trigonal Ti$_{5}$Ni$_{7}$ (P$\bar{3}$m1, #164), (10$\bar{1}$0) surface plane, 8.2 Å thick layer | GGA-PBEsol | density of states N(E) averaged over approximately E$_{F}$ ± 0.2 eV 1.331 states/eV per atom
AuAg2Sn (I-4m2) | GGA-PBEsol | atomic volume 18.3 Å3/atom
Hg4Zn4SeSTe6 (P1) | HSE06 hybrid DFT (remark: doubtful: it includes the strain energy of another functional's geometry) | ΔE$_{mix}$ vs. Cm Hg$_{2}$Zn$_{2}$STe$_{3}$ and Cm Hg$_{2}$Zn$_{2}$SeTe$_{3}$ -0.254 meV atom⁻¹
orthorhombic GeSiC$_{2}$ (Ama2, #40), (100) surface plane, 5.3 Å thick layer | GGA-PBEsol | specific surface energy 0.65 J m-2
CrRu3 (P63/mmc), (10-10) surface, 11.5 Å film | HSE06 hybrid DFT | work function Φ 4.64 eV
monoclinic Ag$_{2}$Te$_{2}$S (C2/m, #12) | GGA-PBEsol | bulk modulus K 56 GPa
tetragonal FeAl$_{5}$ (I4/mcm, #140), neutral Al-on-Fe antisite defect (AlFe), calculated in a cell of 24 atoms | WC | density of states N(E) averaged over approximately E$_{F}$ ± 0.4 eV 0.421 states/eV per atom
tetragonal Hf$_{2}$NbAg (P4/mmm, #123), (110) surface plane, 4.8 Å thick layer | r2SCAN meta-GGA | nearest-neighbor distance averaged over all atoms 2.764 Å | film thickness measured between the outermost atomic centers 2.417 Å | minimum interatomic distance 2.731 Å
Pt$_{2}$SSe$_{3}$, two-dimensional crystal | DFT-LDA (remark: doubtful) | electron affinity (EA) 4.81 eV
InGaPSb (I212121) | r2SCAN meta-GGA | cell parameter a 5.988 Å | cell parameter along the b axis 6.010 Å | c-axis lattice parameter 12.01 Å
T′-phase lanthanum cuprate, Cd on the La site (CdLa), substitution level 1/10 | PBEsol+DMFT | largest long-lived d-shell local moment in the paramagnetic state 0.020 μ_B | maximum instantaneous local moment of a d shell 0.460 μ_B
K2B2S7 (P-1), neutral K vacancy, 44-atom cell | GGA-PBEsol (remark: doubtful: it relaxed to a cell whose proportions differ from the given one's by over 8%) | computed largest gap near E$_{F}$ 2.375 eV | computed energy gap between occupied and unoccupied states 0.000 eV
Ca4AuGa3 (Pmm2), neutral Au-on-Ga antisite (site 2 of 3), 32-atom cell | GGA-PBEsol | density of states N(E) averaged over approximately E$_{F}$ ± 0.4 eV 0.673 states/eV per atom
MgPt4Ni2Pd2 (Imm2) | r2SCAN meta-GGA | magnetic moment per atom 0.32 μB per atom
orthorhombic Ga$_{3}$NAs$_{2}$ (Pmm2, #25), neutral N vacancy (VN), relative to the pure elements, supercell of 24 atoms | PET-OMat-S (machine-learned potential) | energy of formation 1.28 eV
rhombohedral CdZnTe$_{2}$ (R3m, #160), In on the Zn site (InZn), substitution level 1/7 | OFR2 (remark: doubtful) | cell spin magnetic moment 0.250 μ_B | maximum local spin moment 0.059 μ_B
orthorhombic Ni$_{5}$Al$_{3}$ (Pbam, #55) | GGA-PBEsol | formation energy -0.58 eV/atom
SnCr2Te4 (I41/amd), neutral Te vacancy, 28-atom cell | AM05 (remark: doubtful: the moment doesn't fit the electron count, so bands are partly filled on this k-mesh) | cell spin magnetic moment 26.85 μ_B | maximum local spin moment 3.660 μ_B
tetragonal MnFeCo$_{2}$ (P4/mmm, #123), Ru on the Fe site (RuFe), substitution level 1/8 | r2SCAN+rVV10 | density of states N(E) averaged over approximately E$_{F}$ ± 0.4 eV 0.499 states/eV per atom | spin polarization ratio near the Fermi energy 27.45 % | cell spin magnetic moment 72.31 μ_B | maximum local spin moment 3.257 μ_B
tetragonal Fe$_{3}$PtNi$_{2}$ (P4/mmm, #123), (110) surface plane, 5.5 Å thick layer | HSEsol | magnetic moment per atom 1.93 μB per atom
rhombohedral RuNiCu$_{2}$ (R3m, #160), (11$\bar{2}$0) surface plane, 7.7 Å thick layer | GGA-PBEsol | nearest-neighbor distance averaged over all atoms 2.433 Å | film thickness measured between the outermost atomic centers 6.216 Å | minimum interatomic distance 2.398 Å
monoclinic Nb$_{2}$W$_{2}$S$_{5}$Te$_{3}$ (Pm, #6), Ta on the Nb site (TaNb) (4-fold site), substitution level 1/4 | rev-vdW-DF2 | density of states N(E) averaged over approximately E$_{F}$ ± 0.4 eV 0.418 states/eV per atom
tetragonal CaPd$_{2}$O$_{4}$ (I4$_{1}$/a, #88), neutral Ca-on-Pd antisite defect (CaPd), relative to the pure elements, supercell of 28 atoms | SOGGA | energy of formation -2.80 eV
rhombohedral Hf$_{2}$GeSb (R3m, #160) | HSE12 | density of states N(E) averaged over approximately E$_{F}$ ± 0.4 eV 0.375 states/eV per atom